Within LAK ΔSCF on r²SCAN geometries, an O atom (neighbours Ga at 1.83 Å (which has 4 O), Zn at 1.93 Å (4 O), Zn at 1.95 Å (4 O)) in amorphous InGaZnO4 of low density (5.24 g/cm³) (defect-free, quenched sample 8) (remark: not checked against measurements; a learned potential made the glass) is found to have a core-level O 1s binding-energy shift (relative to its element's mean in the defect-free film) of 0.06 eV. Within r²SCAN ΔSCF, an added O atom (bonded to 2 Hf at 2.04 to 2.09 Å and 1 Ti at 2.41 Å; 2.1 Å into the monoclinic HfO2(001) from the electrode's outer plane) at interstitial O (2.1 Å into the monoclinic HfO2(001) from the electrode's outer plane) in a stack of monoclinic HfO$_2$(001) sandwiched between Ti$_3$AlC(001) electrodes (remark: atoms' shifts narrowly missed their lab check; one small model of the interface; includes a wider rearrangement of the stack; the stack's own moments are left out; the shift's zero is unsure by a few tenths of an eV) is found to have a core-level O 1s binding-energy shift (relative to the mean line 3 to 5.5 Å from the metal in the monoclinic HfO2(001) without the defect) of -1.27 eV. An O atom (in C6H20HfLaN3O2; bonded to 2 H and La; donating an H bond to O) of the adsorbed product of the step La-O-H* + Hf(NMe2)4 → La-O-Hf(NMe2)3* + HNMe2 (earlier: LaCp3 binds at O-H and loses Cp as CpH, then H2O replaces the grafted group's Cp with OH, releasing CpH (twice)) on α-cristobalite SiO$_2$ (101) with silanol number α$_{OH}$ = 4.9 nm⁻² (single silanols) (coverage = 0.61/nm2) was studied in HSE06 ΔSCF on r²SCAN+rVV10 geometries (remark: not checked against measurements; the product may have lower forms; less sure, as electrons probably drifted into a level that the hole pulls down), where its core-level O 1s binding-energy shift (relative to O bonded to 2 H in gaseous H2O) equals -0.33 eV. Within HSE06 ΔSCF, an O atom (bonded to 2 Si at 1.64 Å with an angle of 149°; 1.6 Å from the defect's centre; at the Si/SiO2 interface at the channel's lower face) at a Si dangling bond (backed by two Si and one O) (charge 0; spin moment 1 μB; 0.5 Å into the Si from the Si/SiO2 interface at the channel's lower face) in a stack of HfO$_2$-on-SiO$_2$ dielectric stack on the (001) surface of silicon (remark: atoms' shifts narrowly missed their lab check; one small model of the interface; the mean of any spin-split line) is found to have a core-level O 1s binding-energy shift (relative to the mean line inside the amorphous SiO2 on the channel's upper face without the defect) of -1.27 eV. The oxygen-carbon pair (O$_\text{N}$–C$_\text{N}$) in wurtzite aluminum nitride (charge 0, atom: O with 4 Al at 1.93 to 2.03 Å, part of the defect) was studied in PBEsol ΔSCF on r²SCAN geometries (remark: such values missed their lab check), where its core-level O 1s binding-energy shift (relative to O on N's site at charge +1) equals -0.64 eV. An O atom (bonded to 1 Ti at 1.78 Å and 1 Zr at 2.04 Å with an angle of 149°; 2.0 Å from the defect's centre; 2.0 Å into the monoclinic ZrO2(010) from the electrode's outer plane) at a Ti vacancy (in the electrode's outer plane) in a stack of TiN(001)/monoclinic ZrO$_2$(010)/TiN(001) capacitor with excess oxygen (5.5 atoms/nm²) was studied in LAK ΔSCF on r²SCAN geometries (remark: atoms' shifts narrowly missed their lab check; one small model of the interface; includes a wider rearrangement of the stack; atoms move off their sites; the shift's zero is unsure by a few tenths of an eV), where its core-level O 1s binding-energy shift (relative to the mean line 3 to 5.5 Å from the metal in the monoclinic ZrO2(010) without the defect) equals -0.25 eV. Within r²SCAN ΔSCF, an O atom (neighbours In at 2.09 Å (which has 5 O), In at 2.11 Å (6 O), In at 2.20 Å (6 O); 2.98 Å from the defect) at an O vacancy holding one H (charge -1; as H on metal; the missing O was bonded to 3 In and 1 Ga; nearest metals In at 2.1 Å, Ga at 2.2 Å, In at 2.5 Å, In at 2.7 Å and In at 3.7 Å) in amorphous In-Ga oxide (In:Ga = 3:1) (remark: not checked against measurements; a learned potential made the glass; it may ionize in a larger cell; metals trap two of the electrons, and in HSE06 such forms are almost never as stable as charge +1; without the cell's charged background, about 0.2 eV higher per unit of positive charge) is found to have a core-level O 1s binding-energy shift (relative to its element's mean in the defect-free film) of -0.87 eV. Within PBEsol ΔSCF on r²SCAN geometries, substitutional tantalum on the hafnium site in monoclinic hafnium dioxide (P2$_1$/c) (charge +1, atom: O with 1 Ta at 1.94 Å and 2 Hf at 2.12 to 2.20 Å, 1.9 Å from the defect) (remark: such values missed their lab check) is found to have a core-level O 1s binding-energy shift (relative to the same site in the perfect crystal) of 0.62 eV and a core-level O 1s binding-energy shift (relative to the mean over O's sites in the perfect crystal) of 0.38 eV. An O atom (neighbours In at 2.04 Å (which has 5 O), In at 2.04 Å (5 O), In at 2.13 Å (6 O); 2.35 Å from the defect) at an O vacancy (charge +2; the missing O was bonded to 3 In and 1 Zn; nearest metals In at 2.3 Å, In at 2.7 Å, Zn at 2.7 Å, In at 2.8 Å and In at 3.4 Å) in amorphous 5:1:3 indium-gallium-zinc oxide was studied in HSE06 ΔSCF on r²SCAN geometries (remark: not checked against measurements; a learned potential made the glass; includes a lasting rearrangement of the glass; without the cell's charged background, about 0.2 eV higher per unit of positive charge), where its core-level O 1s binding-energy shift (relative to its element's mean in the defect-free film) equals -0.47 eV. Within r²SCAN ΔSCF on r²SCAN+rVV10 geometries, an O atom (bonded to O, and to Ir of the surface) of intact adsorbed O2 on (2×2)-O_fcc/Ir(111) at θ_O = 0.25 (coverage = 0.98/nm2) (remark: not checked against measurements) is found to have a core-level O 1s binding-energy shift (relative to O bonded to 2 H in gaseous H2O, after adding the adsorbate-free surface's work function) of -3.57 eV, an initial-state part of the O 1s shift (relative to O bonded to 2 H in gaseous H2O, after adding the adsorbate-free surface's work function) of 2.61 eV and a final-state (screening) part of the O 1s shift (relative to O bonded to 2 H in gaseous H2O, after adding the adsorbate-free surface's work function) of -6.18 eV. Within r²SCAN ΔSCF, an O atom (neighbours Zn at 1.91 Å (which has 4 O), Zn at 1.93 Å (3 O), In at 2.19 Å (5 O), In at 2.41 Å (6 O); 3.43 Å from the defect) at an O vacancy (charge +2; the missing O was bonded to 2 In and 1 Zn; nearest metals In at 2.0 Å, In at 2.1 Å, Zn at 2.8 Å, Zn at 3.3 Å and Zn at 3.5 Å) in amorphous In-Zn oxide (In:Zn = 1:1) (remark: not checked against measurements; a learned potential made the glass; without the cell's charged background, about 0.2 eV higher per unit of positive charge) is found to have a core-level O 1s binding-energy shift (relative to its element's mean in the defect-free film) of 0.44 eV. An O atom (of a hydroxyl; neighbours Zn at 1.94 Å (which has 4 O), Zn at 2.07 Å (3 O), Ga at 2.34 Å (5 O); H at 0.979 Å; 0.98 Å from the defect) at interstitial H (charge -1; as a hydroxyl; nearest metals Zn at 2.4 Å, Zn at 2.5 Å, Ga at 2.8 Å, Ga at 2.9 Å and Zn at 2.9 Å) in amorphous 1:3:6 indium-gallium-zinc oxide was studied in r²SCAN ΔSCF (remark: a learned potential made the glass; it may ionize in a larger cell; metals trap two of the electrons, and in HSE06 such forms are almost never as stable as charge +1; without the cell's charged background, about 0.2 eV higher per unit of positive charge), where its core-level O 1s binding-energy shift (relative to its element's mean in the defect-free film) equals 0.68 eV.